Task: estimate the r²SCAN result for Sc2FeGa4Sn2 (space group I4/mmm) (-0.75% biaxial strain in the (001) plane).
Answer: strain energy E_s 1.125 meV atom⁻¹ and half-trace of the in-plane stress tensor (compression negative) -1.313 GPa

Q: What does r²SCAN give for InAl7N2P6 (space group Pmm2, orthorhombic) ([010] axis strained uniaxially by +2.4%)?
A: The strain energy E_s is 4.794 meV atom⁻¹ and the uniaxial stress (tension positive) is 3.525 GPa.

Q: What does PET-MAD-S 1.6 (machine-learned potential) give for MoAsP (space group Pca21, orthorhombic) ((001) in-plane biaxial strain of +1%)?
A: The strain energy E_s is 3.254 meV atom⁻¹ and the half-trace of the in-plane stress tensor (compression negative) is 3.079 GPa.

Q: What does GFN1-xTB (tight binding) give for In2GaAlP4 (space group R3m, rhombohedral) ((0001) in-plane biaxial strain of +1.6%)?
A: The strain energy E_s is 4.755 meV atom⁻¹ and the half-trace of the in-plane stress tensor (compression negative) is 1.979 GPa.

Q: What does MACE-MPA-0 (machine-learned potential) give for Bi2WO6 (space group Aea2) (+1% biaxial strain in the (100) plane)?
A: The strain energy E_s is 1.061 meV atom⁻¹ and the half-trace of the in-plane stress tensor (compression negative) is 1.115 GPa.

Task: estimate the SevenNet-l3i5 (machine-learned potential) result for Rh5Pt4 (space group I4/mmm) (+1.5% uniaxial strain along [110]).
Answer: strain energy E_s 1.394 meV atom⁻¹ and uniaxial stress (tension positive) 2.031 GPa

Q: What does r²SCAN give for BaAl2O4 (space group P6322, hexagonal) ((0001) in-plane biaxial strain of -1.2%)?
A: The strain energy E_s is 3.017 meV atom⁻¹ and the half-trace of the in-plane stress tensor (compression negative) is -2.427 GPa.

Task: estimate the SCAN result for B2PAs (space group P3m1, trigonal) (+2.4% (0001) biaxial strain, out-of-plane dimension fixed).
Answer: strain energy E_s 19.16 meV atom⁻¹ and half-trace of the in-plane stress tensor (compression negative) 9.621 GPa

Task: estimate the PET-OMAD-S (machine-learned potential) result for η-AuSn4 (space group Ccce) (+6.75% shear strain between [100] and [010]).
Answer: strain energy E_s 2.576 meV atom⁻¹ and shear stress σ_s 0.489 GPa

Task: estimate the Tersoff (force field) result for orthorhombic tridymite (SiO2) (space group C2221, orthorhombic) ([100] axis strained uniaxially by -1%).
Answer: strain energy E_s 0.336 meV atom⁻¹ and uniaxial stress (tension positive) -0.690 GPa

Task: estimate the GGA-PBEsol result for PtZr3S6Se2 (space group R-3m) (-0.8% uniaxial strain along [0001]).
Answer: strain energy E_s 0.337 meV atom⁻¹ and uniaxial stress (tension positive) -0.551 GPa

Task: estimate the EAM (force field) result for TiAl2 (space group Cmmm, orthorhombic) ((100) in-plane biaxial strain of +1.5%).
Answer: strain energy E_s 1.072 meV atom⁻¹ and half-trace of the in-plane stress tensor (compression negative) 0.589 GPa

Q: What does SevenNet-l3i5 (machine-learned potential) give for Sc8C2N2Se3S (space group C2/m) (-4.5% biaxial strain in the (001) plane)?
A: The strain energy E_s is 47.98 meV atom⁻¹ and the half-trace of the in-plane stress tensor (compression negative) is -11.58 GPa.

Task: estimate the MACE-MPA-0 (machine-learned potential) result for TiMnCo4 (space group F-43m, cubic) ((001) in-plane biaxial strain of -1.5%).
Answer: strain energy E_s 4.373 meV atom⁻¹ and half-trace of the in-plane stress tensor (compression negative) -3.898 GPa

Task: estimate the MACE-MPA-0 (machine-learned potential) result for Pd4Cu3Ge (space group I4/mmm, tetragonal) ((001) in-plane biaxial strain of -1.2%).
Answer: strain energy E_s 0.101 meV atom⁻¹ and half-trace of the in-plane stress tensor (compression negative) -0.026 GPa

Task: estimate the r²SCAN result for Nb3MoRu2 (space group P4/mmm, tetragonal) ([001] axis strained uniaxially by +1.5%).
Answer: strain energy E_s 3.020 meV atom⁻¹ and uniaxial stress (tension positive) 4.347 GPa

Q: What does r²SCAN give for In5As3S3 (space group Pmm2, orthorhombic) ((010) in-plane biaxial strain of +3.6%)?
A: The strain energy E_s is 18.18 meV atom⁻¹ and the half-trace of the in-plane stress tensor (compression negative) is 2.772 GPa.

Q: What does PET-OMAD-S (machine-learned potential) give for K4Au2PBi (space group Amm2) (+2% uniaxial strain along [100], other dimensions held)?
A: The strain energy E_s is 0.937 meV atom⁻¹ and the uniaxial stress (tension positive) is 0.410 GPa.

Q: What does PET-MAD-S 1.6 (machine-learned potential) give for Ba2LaNbO6 (space group C2/m, monoclinic) ([010] axis strained uniaxially by -1.5%)?
A: The strain energy E_s is 1.585 meV atom⁻¹ and the uniaxial stress (tension positive) is -2.099 GPa.

Task: estimate the SevenNet-0 (machine-learned potential) result for TiMo2TaSi4 (space group Pmm2, orthorhombic) (+2.4% (100) biaxial strain, out-of-plane dimension fixed).
Answer: strain energy E_s 27.25 meV atom⁻¹ and half-trace of the in-plane stress tensor (compression negative) 10.97 GPa

Q: What does MACE-MPA-0 (machine-learned potential) give for LuNi4Ga2Al (space group R-3m, rhombohedral) ((10-10) in-plane biaxial strain of +0.5%)?
A: The strain energy E_s is 0.228 meV atom⁻¹ and the half-trace of the in-plane stress tensor (compression negative) is 0.540 GPa.

Q: What does PET-OMAD-S (machine-learned potential) give for α-cristobalite GeO2 (space group P41212, tetragonal) ([100]–[001] shear strain: +2.4%)?
A: The strain energy E_s is 1.155 meV atom⁻¹ and the shear stress σ_s is 1.038 GPa.

Q: What does PET-OMat-S (machine-learned potential) give for Co2NiCu2 (space group C2/m, monoclinic) ([010] axis strained uniaxially by +1%)?
A: The strain energy E_s is 0.642 meV atom⁻¹ and the uniaxial stress (tension positive) is 1.801 GPa.

Task: estimate the GGA-PBEsol result for PtLi7 (space group Fm-3m, cubic) ((001) in-plane biaxial strain of +1%).
Answer: strain energy E_s 0.111 meV atom⁻¹ and half-trace of the in-plane stress tensor (compression negative) 0.154 GPa